Computed values

With r²SCAN+rVV10, we obtain for W(NtBu)2(NMe2)2 adsorbed on bare α-Al2O3(0001) (adsorbed without dissociation, 0.73/nm²) a shortest bond from adsorbate W to surface O of 2.40 Å, a shortest bond from adsorbate N to surface Al of 1.90 Å, a maximum change in W–N bond length upon adsorption of 0.237 Å, a maximum change in C–N bond length upon adsorption of 0.059 Å and a largest adsorption-induced change in C-C bond length of -0.014 Å. With r²SCAN+rVV10, we obtain for WCl5/a-SiO2 with 4.1 surface OH groups per nm² (adsorbed without dissociation, 0.69/nm²) (remark: one small patch, and a learned potential made the glass; the surface is metastable, as it has a lower form) a shortest bond from adsorbate W to surface O of 2.21 Å, a shortest donor-H-to-acceptor distance in O-H···Cl hydrogen bonds from the surface of 2.36 Å and a maximum change in W–Cl bond length upon adsorption of 0.091 Å.